Computed values

| Crystal | Case | Method | Remark | Ground-state Si partial charge from intrinsic atomic orbitals [e] |
|---|---|---|---|---|
| m-HfO2(001) on a-SiO2 | Si atom (bonded to 4 O at 1.60 to 1.61 Å; 5.8 Å into the amorphous SiO2 from the interface) in a stack | DFT-HSE06 | one small model of the interface | 1.85 |
| HfO2/SiO2/Si(001) structure with nitridation of the SiO2 layer | Si atom (bonded to 4 Si at 2.31 to 2.47 Å; 0.0 Å from the defect's centre; 0.5 Å into the Si from the Si/SiO2 interface at the channel's upper face) at a Si dangling bond (backed by three Si) (charge -1; 0.5 Å into the Si from the Si/SiO2 interface at the channel's upper face) in a stack | DFT-HSE06 | one small model of the interface | -0.17 |
| SiO2 on (111)-oriented Si | Si atom (bonded to 4 O at 1.59 to 1.64 Å; 5.4 Å into the amorphous SiO2 from the interface) in a stack | DFT-HSE06 | one small model of the interface | 1.85 |
| N-incorporated SiO2 on the polar surfaces of 4H-SiC | Si atom (bonded to 3 O at 1.64 to 1.65 Å and 1 Si at 2.53 Å; 1.3 Å from the defect's centre; 5.8 Å into the amorphous SiO2 from the interface at the C face (000-1) of 4H-SiC) at an O vacancy (charge 0; 5.4 Å into the amorphous SiO2 from the interface at the Si face (0001) of 4H-SiC) in a stack | DFT-HSE06 | one small model of the interface | 1.42 |
| Si4O5N2 on (001)-oriented Si | Si atom (bonded to 2 O at 1.63 to 1.65 Å and 2 Si at 2.39 to 2.50 Å; 2.7 Å from the defect's centre; 0.5 Å into the Si from the interface) at interstitial H (charge -1; 0.7 Å into the Si from the interface) in a stack | DFT-HSE06 | one small model of the interface | 1.05 |
| Si3N4 on (001)-oriented Si | Si atom (bonded to 3 Si at 2.44 to 2.61 Å; 2.6 Å from the defect's centre; 1.9 Å into the Si from the interface) at a Si vacancy with added 2 H (charge 0; 4.3 Å into the Si from the interface) in a stack | DFT-HSE06 | one small model of the interface | -0.04 |
| SiO2/Si0.75Ge0.25(001) strained to Si | Si atom (bonded to 3 O at 1.63 to 1.64 Å and 1 Si at 2.27 Å; 1.1 Å from the defect's centre; 0.3 Å into the Si0.75Ge0.25 from the interface) at a regular Si-Si bond (charge 0; 1.4 Å into the Si0.75Ge0.25 from the interface) in a stack | DFT-HSE06 | one small model of the interface; the alloy is an ordered stand-in; atoms move off their sites | 1.47 |
| SiO2/Si0.5Ge0.5(001) strained to Si | Si atom (bonded to 1 O at 1.66 Å, 2 Si at 2.36 to 2.40 Å and 1 Ge at 2.41 Å; 0.8 Å into the Si0.5Ge0.5 from the interface) in a stack | DFT-HSE06 | one small model of the interface; the alloy is an ordered stand-in | 0.60 |